Calculated properties

Calculations on the Co(CO)2(OH2) + NO dissociation channel of the isolated Co(CO)2(NO)(OH2) molecule with ωB97M-V//ωB97X-D3(BJ) (remark: not checked against measurements; spin-contaminated) yield a bond dissociation energy at 0 K of 1.73 eV.

With CCSD(T)//ωB97X-D3(BJ), we obtain for the dissociation of SiF(NH2)2 into Si(NH2)2 and F in the gas phase (remark: not checked against measurements) a bond dissociation energy at 0 K of 4.54 eV.

Calculations on the gas-phase dissociation Sn(OH)(OiPr) → Sn(OiPr) + OH with CCSD(T)//ωB97X-D3(BJ) (remark: not checked against measurements) yield a bond dissociation energy at 0 K of 4.14 eV.

Calculations on the gas-phase dissociation TaO2Br → TaO2 + Br with PBE0-D3(BJ)//ωB97X-D3(BJ) (remark: not checked against measurements) yield a bond dissociation energy at 0 K of 3.89 eV.

With r2SCAN-D4//ωB97X-D3(BJ), we obtain for the dissociation of YOCl into YO and Cl in the gas phase (remark: not checked against measurements) a bond dissociation energy at 0 K of 4.75 eV.

Calculations on the gas-phase dissociation AlMePh → AlPh + CH3 with ωB97M-V//ωB97X-D3(BJ) (remark: not checked against measurements) yield a bond dissociation energy at 0 K of 1.77 eV.

With CCSD(T)//ωB97X-D3(BJ), we obtain for the GaCl + PH3 dissociation channel of the isolated GaCl(PH3) molecule (remark: not checked against measurements) a bond dissociation energy at 0 K of 0.11 eV.

Calculations on homolytic cleavage of the O–H bond in gaseous OH with r2SCAN-D4//ωB97X-D3(BJ) (remark: not checked against measurements) yield a bond dissociation energy at 0 K of 4.43 eV.

Calculations on the gas-phase dissociation Hmmp → CH3OCH2C(CH3)2 + OH (parent molecule: 1-methoxy-2-methyl-2-propanol) with B2GP-PLYP-D3(BJ)//ωB97X-D3(BJ) (remark: not checked against measurements) yield a bond dissociation energy at 0 K of 4.04 eV.

With CCSD(T)//ωB97X-D3(BJ), we obtain for the gas-phase dissociation BHEt → BEt + H (remark: not checked against measurements) a bond dissociation energy at 0 K of 3.10 eV.

With ωB97M-V//ωB97X-D3(BJ), we obtain for the gas-phase dissociation tmeda → CH2NMe2 + CH2NMe2 (parent molecule: tetramethylethylenediamine) (remark: not checked against measurements) a bond dissociation energy at 0 K of 2.96 eV.

With r2SCAN-D4//ωB97X-D3(BJ), we obtain for the GeH + GeH3 dissociation channel of the isolated GeH(GeH3) molecule (remark: not checked against measurements) a bond dissociation energy at 0 K of 2.27 eV.

Calculations on the dissociation of MoSCl into MoS and Cl in the gas phase with CCSD(T)//ωB97X-D3(BJ) (remark: not checked against measurements; some of this molecule's thresholds have a large triples correction) yield a bond dissociation energy at 0 K of 4.49 eV.

Calculations on the gas-phase dissociation Ru(allyl)Br(CO)2 → RuBr(CO)2 + allyl with r2SCAN-D4//ωB97X-D3(BJ) (remark: not checked against measurements) yield a bond dissociation energy at 0 K of 2.20 eV.

Calculations on the AlCl2 + NSi2H6 dissociation channel of the isolated AlCl2(NSi2H6) molecule with r2SCAN-D4//ωB97X-D3(BJ) (remark: not checked against measurements) yield a bond dissociation energy at 0 K of 4.48 eV.

With B2GP-PLYP-D3(BJ)//ωB97X-D3(BJ), we obtain for the gas-phase dissociation RuMeF → RuF + CH3 (remark: not checked against measurements) a bond dissociation energy at 0 K of 2.47 eV.

With PBE0-D3(BJ)//ωB97X-D3(BJ), we obtain for the gas-phase dissociation SiF2(NH3) → SiF2 + NH3 (remark: not checked against measurements) a bond dissociation energy at 0 K of 0.73 eV.

With r2SCAN-D4//ωB97X-D3(BJ), we obtain for the dissociation of MoH2Cl3 into MoHCl3 and H in the gas phase (remark: not checked against measurements) a bond dissociation energy at 0 K of 1.89 eV.

With ωB97M-V//ωB97X-D3(BJ), we obtain for the gas-phase dissociation TiHF → TiH + F (remark: not checked against measurements) a bond dissociation energy at 0 K of 6.33 eV.

With PBE0-D3(BJ)//ωB97X-D3(BJ), we obtain for the gas-phase dissociation HfCp2Cl → HfCpCl + Cp (remark: not checked against measurements; a ground state's spin is unsure) a bond dissociation energy at 0 K of 4.54 eV.

Calculations on the gas-phase dissociation TiCl4(OMe2) → TiCl3(OMe2) + Cl with PBE0-D3(BJ)//ωB97X-D3(BJ) (remark: not checked against measurements) yield a bond dissociation energy at 0 K of 3.04 eV.

With B2GP-PLYP-D3(BJ)//ωB97X-D3(BJ), we obtain for the gas-phase dissociation Ru(allyl)Cl(CO) → Ru(allyl)Cl + CO (remark: not checked against measurements) a bond dissociation energy at 0 K of 2.35 eV.

With r2SCAN-D4//ωB97X-D3(BJ), we obtain for the dissociation of IrH(CO)2 into Ir(CO)2 and H in the gas phase (remark: not checked against measurements; includes a large, rough spin-orbit shift) a bond dissociation energy at 0 K of 2.91 eV.

With PBE0-D3(BJ)//ωB97X-D3(BJ), we obtain for the gas-phase dissociation tBu-amd → CH3C(N)NC(CH3)3 + tBu (parent molecule: the neutral radical of the N,N'-di-tert-butylacetamidinato ligand) (remark: not checked against measurements) a bond dissociation energy at 0 K of 2.67 eV.

With PBE0-D3(BJ)//ωB97X-D3(BJ), we obtain for the gas-phase dissociation AsEt3 → AsEt2 + C2H5 (remark: not checked against measurements) a bond dissociation energy at 0 K of 2.55 eV.

With r2SCAN-D4//ωB97X-D3(BJ), we obtain for the GaH2 + NH3 dissociation channel of the isolated GaH2(NH3) molecule (remark: not checked against measurements) a bond dissociation energy at 0 K of 0.76 eV.

Calculations on the gas-phase dissociation InHMe → InMe + H with ωB97M-V//ωB97X-D3(BJ) (remark: not checked against measurements) yield a bond dissociation energy at 0 K of 1.41 eV.

Calculations on the gas-phase dissociation NMe3 → CH2NMe2 + H (parent molecule: trimethylamine) with PBE0-D3(BJ)//ωB97X-D3(BJ) (remark: not checked against measurements) yield a bond dissociation energy at 0 K of 3.72 eV.

With B2GP-PLYP-D3(BJ)//ωB97X-D3(BJ), we obtain for the dissociation of SbOBr3 into SbOBr2 and Br in the gas phase (remark: not checked against measurements) a bond dissociation energy at 0 K of 2.33 eV.

Calculations on the HfCl3 + NCO dissociation channel of the isolated HfCl3(NCO) molecule with r2SCAN-D4//ωB97X-D3(BJ) (remark: not checked against measurements) yield a bond dissociation energy at 0 K of 5.37 eV.

With r2SCAN-D4//ωB97X-D3(BJ), we obtain for the gas-phase dissociation AlF3(SMe2) → AlF3 + Me2S (remark: not checked against measurements) a bond dissociation energy at 0 K of 1.36 eV.

Calculations on the gas-phase dissociation Rh(NH2)(OAc)2 → Rh(NH2)(OAc) + OAc with PBE0-D3(BJ)//ωB97X-D3(BJ) (remark: not checked against measurements) yield a bond dissociation energy at 0 K of 3.03 eV.